| compound | case | functional | remark | reaction Gibbs energy ΔrG at 25 °C [kJ/mol] |
|---|---|---|---|---|
| reaction between H3PO4 and In(OH)2(SbH2)(H2O) in aqueous solution giving P(O)(OH)2(OIn(OH)2(H2O)) and SbH3 | undissociated molecules at 1 mol/L in pure water, no explicit solvent | LC-ωPBE-D3(BJ)/SMD//B3LYP-D4 | checked against only a few measurements | 3.9 |
| process CH3C(O)OOH + GeF3(SiH3) → CH3COOH + GeF3(OSiH3) in the aqueous phase | undissociated molecules at 1 mol/L in pure water, no explicit solvent | PBE0-D3(BJ)/SMD//B3LYP-D4 | checked against only a few measurements | -385.4 |
| process H2O2 + Si(GeH3)(SiH3)2(SiH2OH) → H2O + Si(GeH3)(SiH3)2(OSiH2OH) in the aqueous phase | undissociated molecules at 1 mol/L in pure water, no explicit solvent | PBE0-D3(BJ)/SMD//B3LYP-D4 | checked against only a few measurements | -471.5 |
| process HF + Si(OH)2(SiH3)2 → SiF(OH)2(SiH3) + SiH4 in the aqueous phase | undissociated molecules at 1 mol/L in pure water, no explicit solvent | ωB97M-V/C-PCM//B3LYP-D4 | checked against only a few measurements | -165.0 |
| aqueous reaction H3PO4 + [Si(OH)3(OAl(OH)3)]⁻ → Si(OH)3(OP(O)(OH)2) + [Al(OH)4]⁻ | undissociated molecules at 1 mol/L in pure water, no explicit solvent | DLPNO-CCSD(T)/CBS//B3LYP-D4 plus ωB97M-V/SMD solvation | checked against only a few measurements | 30.7 |
| the aqueous reaction NH3 + Si(OH)3(N(SiH3)2) → Si(OH)3(NH2) + SiH3(NHSiH3) | undissociated molecules at 1 mol/L in pure water, no explicit solvent | ωB97M-V/C-PCM//B3LYP-D4 | checked against only a few measurements | 8.0 |
| formation of Si(OH)4 and GaCl(OH)2(H2O) from HCl and Si(OH)3(OGa(OH)2(H2O)) in an aqueous medium | undissociated molecules at 1 mol/L in pure water, no explicit solvent | DLPNO-CCSD(T)/CBS//B3LYP-D4 plus ωB97M-V/SMD solvation | checked against only a few measurements | -52.5 |
| the aqueous reaction H3PO4 + H12N4O2Si4 (SMILES O[Si]1(O)N[SiH2]N[SiH2]N[SiH2]N1) → Si(OH)2(OP(O)(OH)2)(NHSiH2NHSiH2NHSiH2NH2) | undissociated molecules at 1 mol/L in pure water, no explicit solvent | PBE0-D3(BJ)/SMD//B3LYP-D4 | checked against only a few measurements | -60.2 |